Computed values

Q: What does r²SCAN give for SrCu4AsP2 [P4/mmm]?
A: The ε_2 at 0.5 eV excluding the intraband (Drude) term is 19, the ε_2 at 0.75 eV excluding the intraband (Drude) term is 10, the ε_2 at 1 eV excluding the intraband (Drude) term is 8.5, the ε_2 at 1.25 eV excluding the intraband (Drude) term is 7.5, the ε_2 at 1.5 eV excluding the intraband (Drude) term is 6.3 and the ε_2 at 2 eV excluding the intraband (Drude) term is 8.5.

Q: What does r²SCAN give for orthorhombic HfZr5N3 [No. 65]?
A: The ε_2 at 3 eV excluding the intraband (Drude) term is 12 and the ε_2 at 5 eV excluding the intraband (Drude) term is 7.3.